r²SCAN run on Sc8Co12ZnSi3(0001) (P-3m1) finished: E_vac − E_F = 3.3 eV
GGA-PBEsol run on Y2ScSi2 (P4/mbm) finished: bulk modulus = 89 GPa
r2SCAN+rVV10 run on Cs12Ag5BiCuV5Te24(01-2) (P1) (remark: perhaps lowered by a distortion) finished: γ_surf = 0.2 J m-2
r²SCAN run on Ti2Ag2C (R-3m) finished: bulk modulus = 123 GPa
r²SCAN run on sodium disulfate (Na2S2O7) (C2/c) finished: ρ_calc = 2.76 g cm⁻³, E_coh per atom = 4.27 eV atom⁻¹; vs measured: Na2S2O7 (P-1): density = 2.658 g/cm³ (298 K)
r²SCAN run on ScWN3(11-20) (R3c) finished: γ_surf = 1.6 J m-2
r2SCAN+rVV10 run on Mg6Ga2As2Se5 (R-3m), point defect V_Se (q = 0), at the Se-rich extreme finished: defect formation enthalpy ΔH_f = 4.3 eV
r²SCAN run on scandium monosilicide (ScSi) (I4_1/amd), (001)-oriented surface, slab: large finished: hydrogen adsorption energy calculated with the r²SCAN functional = -0.30 eV, nitrogen adsorption energy calculated with the r²SCAN functional = -1.27 eV, difference in adsorption energies (H minus N) at the r²SCAN level = 0.96 eV
r2SCAN+U+rVV10 run on VO(HCO2)2 (P42_12) (remark: the magnetic order is undecided) finished: magnetic moment = 0.1 μB/atom
r²SCAN run on RbKHfO2(O2) (Pca2_1) finished: magnetic moment = 0.0 μB/atom
r²SCAN run on YFe3Si2 (P6/mmm) finished: maximum magnetic moment on an individual atom = 2.29 Bohr magnetons, μ_0M_s = 0.00 T, abs((N_↑ − N_↓)/(N_↑ + N_↓)) at E_F = 0.00 %, energy change from FM to the most stable non-FM ordering = -92 meV per magnetic atom
HSE run on Hf3TiO2N4 (Ibca) finished: theoretical electronic band gap = 2.7 eV